Calculated properties

At the r2SCAN meta-GGA level, monoclinic Rh3Pt2B2 [C2/m] shows a total ms (with SOC) of 0.00 μB per formula unit.

According to r2SCAN meta-GGA, Mn2SnS4 [P2/m] has a total ms (with SOC) of 8.20 μB per formula unit.

At the r2SCAN meta-GGA level, hexagonal Hf3Zr3CoGa2 [P-62m] shows a total ms (with SOC) of 0.74 μB per formula unit.

At the r2SCAN meta-GGA level, hexagonal Gd5Pb3 [P6_3/mcm] shows a total ms (with SOC) of 38.03 μB per formula unit.

At the r2SCAN meta-GGA level, tetragonal Sr5Au2Sn [I4/mcm] shows a total ms (with SOC) of 0.25 μB per formula unit.

According to r2SCAN meta-GGA, monoclinic Ti2Ni9Ir [C2/m] has a total ms (with SOC) of 1.60 μB per formula unit.

According to r2SCAN meta-GGA, orthorhombic Cs4AuF [Cmcm] has a total ms (with SOC) of 0.53 μB per formula unit.

At the r2SCAN meta-GGA level, tetragonal La3Hg2 [I4/mmm] shows a total ms (with SOC) of 1.70 μB per formula unit.